Simulation summary

[r2SCAN+rVV10] clean (111) facet of Cu, reaction EtSH → SH* + C2H5* (EtSH = ethanethiol), 0.88 nm² cell: dTS(C–S) of the bond cleaved in the reaction = 2.75 Å, lower bound on the imaginary frequency of the transition state = 122 1/cm
[r2SCAN+rVV10] clean (110) facet of W, reaction BuSH → C4H9* + S* + H* (in which further bonds part too; BuSH = butanethiol), 1.13 nm² cell: dTS(C–S) of the bond cleaved in the reaction = 2.27 Å, lower bound on the imaginary frequency of the transition state = 338 1/cm
[r2SCAN+rVV10] clean (110) facet of Ta, reaction BuSH → SH* + C4H9* (BuSH = butanethiol), 1.23 nm² cell: dTS(C–S) of the bond cleaved in the reaction = 2.20 Å, lower bound on the imaginary frequency of the transition state = 243 1/cm
[r2SCAN+rVV10] clean (0001) facet of Ru, reaction thiophene → C4H4S* (with its ring open), 1.01 nm² cell: dTS(C–S) of the bond cleaved in the reaction = 1.97 Å, lower bound on the imaginary frequency of the transition state = 230 1/cm, ΔZPE‡ relative to the separated reactants = -0.06 eV